Calculated properties

crystal	symmetry	case	functional	remark	result
GdSiCl	P-3m1, No. 164	-	r²SCAN+rVV10	-	compression modulus 38 GPa
Sc16GaGe7Se32	P-43m, No. 215	-	HSEsol	-	calculated VBM–CBM gap 0.00 eV
Mg6Ni	P-1, No. 2	-	DFT (r2SCAN)	-	theoretical density 2.49 g/cc; ΔE vs. competing phases 31 meV per atom; atomisation energy per atom 2.15 eV atom⁻¹; D(E_F) 0.30 per eV per atom
Fe4CoAl2	R-3m, No. 166	-	DFT (r2SCAN)	-	atomic volume 12.0 Å^3/atom
Sr32HfV7N32	P1, No. 1	-	DFT (r2SCAN)	-	theoretical density 4.65 g/cc; ΔE vs. competing phases 22 meV per atom; atomisation energy per atom 4.58 eV atom⁻¹
Zn3Se2S	Cc, No. 9	-	DFT (r2SCAN)	-	theoretical density 4.94 g/cc; ΔE vs. competing phases 5 meV per atom; atomisation energy per atom 2.96 eV atom⁻¹
ordered In0.25Al0.75Sb	P-43m, No. 215	-	hybrid DFT (HSE06)	-	calculated VBM–CBM gap 1.50 eV
Sc3InS6	C2/c	-	DFT (r2SCAN)	-	compression modulus 59 GPa
SrIr4In2Ge4	I-42m, No. 121	(112) surface plane	DFT (r2SCAN)	may be polar	surface energy γ 1.35 J m-2
Y4AgSe3	R-3m, No. 166	-	DFT (r2SCAN)	-	compression modulus 76 GPa
ordered LaTe0.75S0.25	R-3m, No. 166	(01-18) surface plane	DFT (r2SCAN)	-	adsorption energy of the undissociated NH3 molecule with the r²SCAN meta-GGA -0.83 eV
CuIn24As7Se48	P1, No. 1	-	r²SCAN+rVV10	-	enthalpy of formation -0.49 eV atom⁻¹
Sm4Mg3Al	R-3m, No. 166	(0001) surface plane	DFT (r2SCAN)	-	workfunction 3.10 eV
Bi15GaZr8O40	P1	-	r²SCANh	-	calculated VBM–CBM gap 3.12 eV
PrMg3Ni	Cmmm, No. 65	-	DFT (r2SCAN)	4f moments left out	magnetic moment 0.00 μ_B/atom
Hg5Ga2Se8	I-4m2, No. 119	neutral selenium vacancy defect	r²SCAN+rVV10	-	total magnetic moment change ΔM upon vacancy formation 0.00 μB
Sc2MnNi3	P6_3/mmc, No. 194	(10-10) surface plane	the study of adsorption in BEEF-vdW (on RPBE's structures)	-	Bayesian error estimate for the OH adsorption energy (BEEF-vdW) 0.29 eV; σ_BEEF-vdW(ΔE_ads(Cl)) 0.18 eV; Bayesian error estimate (BEEF-vdW) for the difference in chlorine and OH adsorption energies 0.15 eV
BaPtSn	Pnma	-	DFT (r2SCAN)	-	theoretical density 9.46 g/cc; ΔE vs. competing phases 101 meV per atom; atomisation energy per atom 4.52 eV atom⁻¹; D(E_F) 0.31 per eV per atom
Ta2Ru	I4/mmm, No. 139	(103) surface plane	DFT (r2SCAN)	-	surface energy γ 2.49 J m-2
ScNi2Al	Fm-3m	-	DFT (r2SCAN)	-	energy cost of the most favourable interchange of two atoms of different species 1.16 eV
HoRh6GeSi3	P-6m2, No. 187	(10-11) surface plane	the study of adsorption in BEEF-vdW (on RPBE's structures)	-	Bayesian error estimate for the CO adsorption energy (BEEF-vdW) 0.13 eV
Sc3Si5	P-62m, No. 189	-	r²SCAN+rVV10	-	atomic volume 16.6 Å^3/atom
Ni7RhSi16	Fm-3m	-	DFT (r2SCAN)	-	modulus of rigidity (G) 57 GPa; Young's modulus 153 GPa
Au3Sn	I4/mmm	(101) surface	DFT (r2SCAN)	perhaps lowered by a distortion	surface energy γ 0.54 J m-2
eta-MgZn2	-	(10-10) surface plane, slab: large	DFT (r2SCAN)	-	energy of chlorine adsorption with the regularized-restored SCAN (r²SCAN) functional -2.11 eV; r²SCAN adsorption energy of OH -1.68 eV; ΔE(Cl*) − ΔE(OH*) computed with r2SCAN -0.428 eV
TmNi3As2	C2/m, No. 12	-	r²SCAN+rVV10	-	compression modulus 158 GPa
YMgAg	P-62m, No. 189	(11-21) surface plane	DFT (r2SCAN)	-	surface energy γ 1.03 J m-2
Th2NiRu	P2_1/m, No. 11	-	DFT (r2SCAN)	-	magnetic moment 0.00 μ_B/atom
Pd6S	P-31c, No. 163	(11-23) surface plane	DFT (r2SCAN)	-	surface energy γ 1.30 J m-2
Cu2BeGeS4	I-4, No. 82	-	DD-r²SCANH with spin-orbit coupling	-	excess of the smallest direct bandgap over the fundamental bandgap at the DD-r2SCANH level 0.16 eV
zircon-type ScVO4	I41/amd	(100) surface	the study of adsorption in HSE06+D4 (starting from r²SCAN's structures)	-	H adsorption energy (HSE06+D4) -0.37 eV
ordered Mg0.25Hg0.25Zn0.5Se	I-42m, No. 121	-	r²SCANh	-	calculated E_g^dir 2.01 eV; theoretical density 5.56 g/cc; ΔE vs. competing phases 17 meV per atom